Pb4CdMgS2Se4 in Cm by DFT (LDA) (remark: doubtful: it includes the strain energy of another functional's geometry) -> ΔH_mix relative to MgPb2SSe2 (Cmc21) and CdPb2SSe2 (Cmc21) 0.476 meV per atom